Sc23Al40SbO96 (C222) by r2SCAN → density ρ 3.92 g/cc, formation energy with respect to competing phases 36 meV per atom, crystal binding energy relative to isolated atoms 6.64 eV atom⁻¹
LuFeC2 (#38) by r2SCAN → density ρ 9.16 g/cc, formation energy with respect to competing phases 48 meV per atom, crystal binding energy relative to isolated atoms 6.32 eV atom⁻¹, density of states at the Fermi level 0.41 per eV per atom
Pd4AuIn (#123) by r2SCAN+rVV10 → density ρ 12.91 g/cc, formation energy with respect to competing phases 17 meV per atom, crystal binding energy relative to isolated atoms 4.40 eV atom⁻¹, density of states at the Fermi level 0.63 per eV per atom
Pb8ScIn15O40 (#8) by r2SCAN → density ρ 7.07 g/cc, formation energy with respect to competing phases 44 meV per atom, crystal binding energy relative to isolated atoms 4.28 eV atom⁻¹
Ca3PtSb2 (Pnma) by r2SCAN+rVV10 → density ρ 5.66 g/cc, formation energy with respect to competing phases 6 meV per atom, crystal binding energy relative to isolated atoms 4.21 eV atom⁻¹
Hg4CdTeSe4 (I-4m2) by r2SCAN+rVV10 → density ρ 7.52 g/cc, formation energy with respect to competing phases 23 meV per atom, crystal binding energy relative to isolated atoms 2.05 eV atom⁻¹, density of states at the Fermi level 0.01 per eV per atom
Ti35Ta (#187), no spin by r2SCAN → density ρ 4.94 g/cc, crystal binding energy relative to isolated atoms 4.75 eV atom⁻¹, density of states at the Fermi level 0.872 per eV per atom
Ba7HgAl16O32 (#1) by r2SCAN0 → density ρ 4.29 g/cc, formation energy with respect to competing phases 21 meV per atom